Simulation summary

Compound	Space group	Method	Result
CaGa₂Br₄	C2/m	r²SCAN+rVV10	number of 4s electrons per gallium atom in filled states 1.8; occupied Ga 4s band center relative to the valence band maximum -3.31 eV; number of 4p electrons per gallium atom in filled states 1.0; number of 4p electrons per bromine atom in filled states 5.5; occupied Br 4p band center relative to the valence band maximum -2.39 eV
Bi₂CoAlO₆	R3	r²SCAN+U	number of 6s electrons per bismuth atom in filled states 1.8; occupied Bi 6s band center relative to the valence band maximum -8.34 eV; number of 6p electrons per bismuth atom in filled states 1.3; occupied Bi 6p band center relative to the valence band maximum -3.87 eV; number of 3p electrons per aluminum atom in filled states 0.6; occupied Al 3p band center relative to the valence band maximum -4.96 eV
Ho₃Ir₃Ga₈	Immm	r2SCAN meta-GGA	number of 4p electrons per gallium atom in filled states 2.2; occupied Ga 4p band center relative to the Fermi level -3.58 eV
Cs₂CuNbSe₄	Fddd	r²SCAN+rVV10	number of 5p electrons per cesium atom in filled states 6.0; occupied Cs 5p band center relative to the valence band maximum -8.16 eV; number of 3d electrons per copper atom in filled states 9.7; occupied Cu 3d band center relative to the valence band maximum -1.84 eV; number of 4d electrons per niobium atom in filled states 4.0; number of 4p electrons per selenium atom in filled states 4.7